Computed values

* ordered Ge0.5Si0.5O2 (Pmmm): HSEsol calculated widest gap in the density of states around E_F 4.947 eV, calculated HOMO-LUMO gap 4.947 eV